Calculated properties

| Compound | System | Functional | Remark | log10 of the total rate of unimolecular breakdown in one step, in s⁻¹, at 400 °C |
|---|---|---|---|---|
| gaseous Al(N(CH3)2)2(Me-amd) | 10 Pa in 100 Pa of N2, Me-amd: N,N'-dimethylacetamidinate | unimolecular rate theory on ωB97M-V//PBE0-D3(BJ) | this method missed its lab check on main-group rates | -1.8 |